First-principles data

α-quartz GeO2 (#152), F–Si defect pair (F_{O}–Si_{Ge})
functional: hybrid DFT (HSE06)
remark: F_O–Si_Ge(-1) has rearranged away from the named sites
pairing energy ((F_{O}–Si_{Ge})′ from F_{O}′ + Si_{Ge}^{×}, positive = bound): -0.34 eV

Ag2TeS3 (Cc), Sr on Ag's site, site 4a at 0.0 0.28 0.46, in the growth that favours it most
functional: r2SCAN with HSE06 band edges
defect formation enthalpy with the Fermi energy at midgap: 0.81 eV

NdHO(100) surface (#129), HO-terminated, with 2 Nd beneath and, on the other side, Nd2H2O2-terminated, with HO beneath
functional: DFT (r2SCAN)
averaged surface energy E_surf: 1.04 J m-2
mean tensile surface stress averaged over in-plane directions: 0.2 N/m

BiInO3 (#33), Cl substitutional on O (Cl_{O}), 4a site at (0.17, 0.16, 0.23)
functional: r2SCAN with HSE06 band edges
(0/1+) donor level above the valence band: 3.23 eV
(0/1+) donor level below the conduction band: 0.94 eV

GaAs, B–Ga defect pair (B_{Ga}–Ga_{As})
functional: hybrid DFT (HSE06)
remark: B_Ga–Ga_As(-2) can rearrange into a lower defect; B_Ga–Ga_As can rearrange into a lower defect
pairing energy ((B_{Ga}–Ga_{As})′′ from B_{Ga}^{×} + Ga_{As}′′, positive = bound): 0.40 eV

Hg0.933Ge0.067Te (#216), statistically disordered mixed crystal
functional: r2SCAN+rVV10
alloy mixing energy E_mix: 2.7 meV atom⁻¹
Ω (regular solution model): 0.087 eV per shared site
crystallographic density Dx: 7.70 g/cm3
relative volume deviation from Vegard's law: -1.1 %

YCo4B(10-11) surface (#191), Y-terminated, with Co beneath
functional: DFT (r2SCAN)
workfunction: 3.18 eV

hexagonal WC, C–W antisite pair, charge: 0
functional: DFT (r2SCAN)
formation energy of a close antisite pair: 17.19 eV

MgZnRhO4(101) surface (#74), terminated by half a plane of Mg, with Zn beneath
functional: DFT (r2SCAN)
γ_surf: 1.29 J m-2

baddeleyite-type HfO2, Al–Zr defect pair (Al_{Hf}–Zr_{Hf})
functional: hybrid DFT (HSE06)
remark: shallow levels aren't counted
lowest stable charge state: -1 e

TmIr2 (Fd-3m), (100) surface, ending in half a plane of Tm over 2 Ir
functional: DFT (r2SCAN)
Tm surface-atom displacement along the outward normal, referenced to the slab center: -0.24 angstrom

Ag2Ni2AsO6 (C2/m), (13-1) surface, ending in O over 2 O
functional: DFT (r2SCAN)
γ_surf: 0.66 J m-2

M-YTaO4 (C2/c), N on O's site, site 8f at 0.24 0.47 0.21
functional: hybrid DFT (HSE06)
(2+/3+) triple donor level above the valence band: 1.19 eV
(2+/3+) triple donor level below the conduction band: 4.52 eV

AgMg2InSe4 (#121), vacancy on the Ag sublattice (V_{Ag}), at the allowed chemical potentials that minimize its formation energy
functional: r2SCAN+rVV10 with HSE06 band edges
remark: further charges may be stable
charge-state +1 formation energy (EF at the VB maximum): 1.54 eV
charge-state 0 formation energy (EF at the VB maximum): 1.28 eV
charge-state -1 formation energy (EF at the VB maximum): 1.71 eV

Ti2V2C3 (C2/m)
functional: DFT (r2SCAN)
mean atomic volume: 10.8 Å³ per atom

4H-SiC, B–C defect pair (B_{C}–C_{i})
functional: DFT (r2SCAN)
remark: B_C–C_i(+1) has rearranged away from the named sites
pairing energy ((B_{C}–C_{i})^{•} from B_{C}′ + C_{i}^{••}, positive = bound): 3.30 eV

LaCuS2 (#14), Zr substitutional on La (Zr_{La}), at the allowed chemical potentials that minimize its formation energy
functional: r2SCAN with HSE06 band edges
remark: further charges may be stable
charge-state +1 formation energy (EF at the VB maximum): -0.05 eV
charge-state 0 formation energy (EF at the VB maximum): 1.61 eV
charge-state -1 formation energy (EF at the VB maximum): 3.85 eV
charge-state -2 formation energy (EF at the VB maximum): 6.07 eV
charge-state -3 formation energy (EF at the VB maximum): 8.44 eV

Hf (Im-3m), (100) surface, ending in Hf over Hf
functional: DFT (r2SCAN)
Hf surface-atom displacement along the outward normal, referenced to the slab center: -0.10 angstrom

C4H14MnN8O6(121) surface (#2), H-terminated, with H, O, H and CHNO2 beneath, from the bulk band edges
functional: hybrid DFT (HSE06)
CBM depth below vacuum: 3.40 eV

AgIn0.233Sc0.767O2 (#166), statistically disordered mixed crystal
functional: hybrid DFT (HSE06)
calculated energy band gap: 3.11 eV

Ba2GaNbO6 (#225), vacancy on the O sublattice (V_{O})
functional: hybrid DFT (HSE06)
(1+/2+) double donor level above the valence band: 3.32 eV
(1+/2+) double donor level below the conduction band: 1.49 eV
(0/1+) donor level above the valence band: 3.40 eV
(0/1+) donor level below the conduction band: 1.41 eV
(1−/0) acceptor level above the valence band: 3.98 eV
(1−/0) acceptor level below the conduction band: 0.83 eV

Rb5LiO2Te (#123), vacancy on the O sublattice (V_{O}), at the allowed chemical potentials that minimize its formation energy
functional: r2SCAN+rVV10 with HSE06 band edges
remark: further charges may be stable
defect formation enthalpy with the Fermi energy at midgap: 0.36 eV

alpha-Bi2O3 (P21/c), Zr on Bi's site, site 4e at 0.46 0.54 0.72
functional: r2SCAN with HSE06 band edges
remark: further charges may be stable
(1−/1+) transition level above the valence band: 2.74 eV
(1−/1+) transition level below the conduction band: 0.63 eV

BaPdSi3(101) surface (#107), terminated by half a plane of Ba, with Si and Pd beneath and, on the other side, terminated by half a plane of Ba, with Si and Si beneath
functional: DFT (r2SCAN)
averaged surface energy E_surf: 0.91 J m-2
mean tensile surface stress averaged over in-plane directions: 1.8 N/m